First-principles data

With BEEF-vdW on rescaled rev-vdW-DF2 geometries, we obtain for F substituting for one Ir atom in the first layer of the Ir(100) surface (fluorine relaxes away from the ideal site) (remark: the same calculation in rev-vdW-DF2 missed its lab check on pure metals; the real surface reconstructs, unlike this one) a substitution energy ΔE_sub (F source: HF gas minus 0.5 H2, Ir sink: solid Ir) of 0.59 eV and an energy of the impurity at this site relative to the same kind of site 3.8 Å deep (negative means more stable here) of -3.75 eV.
With PBEsol, we obtain for V on In's site in ZnInGaO4 (space group R3m) (ordered model, charge +2) (remark: its small supercell probably lowers the symmetry) a d(V–O) for the 6th nearest O atom of 2.15 angstrom and a V–O stretching force constant for the 6th nearest O atom of -1.8 eV/Å².
Calculations on a freestanding (110) thin film (t = 0.63 nm) of cubic RuAl (space group Pm-3m, cubic) (slab of 3 atomic layers, ordered F adlayer (7.9 atoms/nm²) on the top surface, 300 K, transport along [1-10]) with r²SCAN (remark: not checked against measurements) yield a width-normalized ballistic conductance of 5.04 G₀/nm, a ballistic conductance per unit area of 0.617 ×10¹⁵ S/m², a ballistic conductance per unit area relative to bulk of 0.453, a conductivity relative to bulk at the same constant relaxation time of 0.278 and a G_bal/G_bal,clean along the same crystal direction of 0.718.
With r²SCAN+rVV10, we obtain for a Ga atom (in C4H10Ga; bonded to 2 C, and to 2 O of the surface) of the adsorbed product of the step O-H* + GaEt3 → O-GaEt2* + C2H6 on ZnO(0001) (wurtzite, hydroxylated, 5.6 bridging OH/nm²) (adsorbed at a surface density of 0.92 × 10¹⁴ per cm²) (remark: the slab has an unscreened polarization field; the product may have lower forms) a shortest Ga–C bond of 1.98 angstrom, a distance from Ga to its farthest bonded C neighbor of 1.99 angstrom, a minimum adsorbate–substrate bond length d(Ga–O) of 1.89 angstrom, a maximum bond length r_max(Ga–O_surf) of 1.97 angstrom and a z − z(top heavy atom of the adsorbate-free surface) of 1.4 angstrom.